Simulation summary

Hg2Zn2S3Se (R3m) by HSE06 => formation energy -0.56 eV/atom
HfS2BrCl (P1) by rVV10 => formation energy -1.45 eV/atom
Ge4SeS3 (Pm) by r2SCAN-L (remark: doubtful: it includes the strain energy of another functional's geometry) => formation energy -0.28 eV/atom
barium strontium calcium arsenide BaSrCaAs2 (Cmc21) by r2SCAN => formation energy -1.38 eV/atom
Ag2InGaSe2Te2 (C2) by PBEsol => formation energy -0.29 eV/atom
TaNb3Au intermetallic (Cmmm) by HSE06 => formation energy -0.08 eV/atom
CaRuAs (P-6m2) by PBEsol+SOC (remark: doubtful: it includes the strain energy of another functional's geometry) => formation energy -0.43 eV/atom
NbPtGa intermetallic (F-43m) by r2SCAN => formation energy -0.73 eV/atom
AgGaS2 (R3m) by PET-MAD-S 1.6 (machine-learned potential) => formation energy -0.49 eV/atom [expt.: AgGaS2 (I-42d): formation enthalpy = -302.8 kJ/mol (298 K, EMF)]
BaPt3 intermetallic (R-3m) by SOGGA11 => formation energy -0.59 eV/atom
BaSrLa2F10 (C2) by r2SCAN => formation energy -4.34 eV/atom
potassium tantalum niobium oxide K2TaNb5O16 (P1) by SevenNet-0 (machine-learned potential) => formation energy -2.58 eV/atom
ZrTa3Si4Te4 (I4mm) by vdW-DF-C09 (remark: doubtful: it includes the strain energy of another functional's geometry) => formation energy -0.50 eV/atom
rubidium lithium cadmium oxide RbLiCdO2 (C2/m) by vdW-DF-C09 (remark: doubtful: it includes the strain energy of another functional's geometry) => formation energy -1.56 eV/atom
barium silver telluride BaAg2Te2 (P-3m1) by PET-OMat-S (machine-learned potential) => formation energy -0.77 eV/atom
LaNi2SbAs (Cmcm) by PBEsol => formation energy -0.79 eV/atom
InGa3N4 (Pmm2) by PBEsol => formation energy -0.40 eV/atom
In3Al2P2Bi3 (R3m) by r2SCAN+SOC => formation energy -0.08 eV/atom
TaW2C2 (Immm) by r2SCAN => formation energy -0.22 eV/atom
Pt2CuAl intermetallic (Pmmm) by GAM => formation energy -0.62 eV/atom
Hf4GeSi (I422) by PBEsol => formation energy -0.75 eV/atom
bismuth scandium aluminum nitride BiSc2AlN4 (Pmmm) by HSE06 => formation energy -0.89 eV/atom
K2Li2PbO4 (C2/m) by HSE06 => formation energy -1.43 eV/atom
CoMn8 (I4/mmm) by PET-OMat-S (machine-learned potential) (remark: not the ground state) => formation energy -0.02 eV/atom